Calculated properties

Calculations on Y$_2$MgCo$_2$ in P4/mbm, no. 127 with r2SCAN yield an unscreened intraband plasma energy of 2.10 eV, a lowest principal unscreened plasma frequency of 1.96 eV, a lowest plasmon energy of 13.00 eV, a quasi-static Q$_{LSPR}$ (−ε$_1$/ε$_2$) at 633 nm of 0.13, an absorptance averaged over the solar spectrum in the opaque limit of 40 % and a visible light transmittance of a 10 nm film of 22 %.
With r2SCAN, we obtain for RuIr$_2$Zn in P4/mmm, no. 123 an unscreened intraband plasma energy of 6.44 eV, a lowest principal unscreened plasma frequency of 5.44 eV, a quasi-static Q$_{LSPR}$ (−ε$_1$/ε$_2$) at 633 nm of 0.38, an absorptance averaged over the solar spectrum in the opaque limit of 28 %, a visible light transmittance of a 10 nm film of 14 % and a bandwidth of hyperbolic dispersion of 0.00 eV.
Calculations on BaYCuSi$_3$ in Fmmm, no. 69 with r2SCAN yield an unscreened intraband plasma energy of 2.87 eV, a lowest principal unscreened plasma frequency of 2.19 eV, a lowest plasmon energy of 12.46 eV, an absorptance averaged over the solar spectrum in the opaque limit of 55 %, a visible light transmittance of a 10 nm film of 30 % and a bandwidth of hyperbolic dispersion of 0.00 eV.
With r2SCAN, we obtain for Cu$_2$PtAl in F$\bar{4}$3m, no. 216 an unscreened intraband plasma energy of 8.37 eV, a lowest plasmon energy of 16.22 eV, a quasi-static Q$_{LSPR}$ (−ε$_1$/ε$_2$) at 633 nm of 1.7, an absorptance averaged over the solar spectrum in the opaque limit of 22 %, a visible light transmittance of a 10 nm film of 45 % and a mean imaginary dielectric constant ε₂ due to interband transitions at wavelengths of 800 to 2500 nm of 17.
With r2SCAN, we obtain for HfTaC in Pnma, no. 62 an unscreened intraband plasma energy of 3.85 eV, a lowest principal unscreened plasma frequency of 2.91 eV, a lowest plasmon energy of 21.36 eV, an absorptance averaged over the solar spectrum in the opaque limit of 49 %, a visible light transmittance of a 10 nm film of 27 % and a bandwidth of hyperbolic dispersion of 0.00 eV.
Calculations on Ag$_2$In in C2/c, no. 15 with r2SCAN yield an unscreened intraband plasma energy of 7.66 eV, a lowest principal unscreened plasma frequency of 7.44 eV, a lowest plasmon energy of 9.25 eV, a quasi-static Q$_{LSPR}$ (−ε$_1$/ε$_2$) at 633 nm of 1.0, an absorptance averaged over the solar spectrum in the opaque limit of 22 % and a visible light transmittance of a 10 nm film of 25 %.
With r2SCAN, we obtain for BaAg$_2$Sn$_2$ in C2/m, no. 12 an unscreened intraband plasma energy of 5.14 eV, a lowest principal unscreened plasma frequency of 4.64 eV, a lowest plasmon energy of 10.11 eV, an absorptance averaged over the solar spectrum in the opaque limit of 47 %, a visible light transmittance of a 10 nm film of 33 % and a bandwidth of hyperbolic dispersion of 0.00 eV.
With r2SCAN, we obtain for telluropalladinite (Pd$_9$Te$_4$) an unscreened intraband plasma energy of 1.57 eV, a lowest principal unscreened plasma frequency of 1.40 eV, a lowest plasmon energy of 16.20 eV, a quasi-static Q$_{LSPR}$ (−ε$_1$/ε$_2$) at 633 nm of 0.34, an absorptance averaged over the solar spectrum in the opaque limit of 40 % and a visible light transmittance of a 10 nm film of 31 %.